First-principles data

According to ωB97M-V//ωB97X-D3(BJ), the gas-phase dissociation tfac⁺ (rearranged) → CH3C(O)CHCCF3⁺ (as loosely held pieces) + O (parent molecule: the neutral radical of the trifluoroacetylacetonato ligand) (remark: not checked against measurements) has a dissociation energy D_0 of 4.18 eV.
According to ωB97X-D3(BJ), the BCl2 + CH3Cl abstraction channel of the gas-phase BCl3 + CH3 reaction has an entropy of reaction at 298 K and 1 bar of 19.5 J/(mol K) and a ZPE contribution to the enthalpy of reaction of 13.4 kJ mol⁻¹.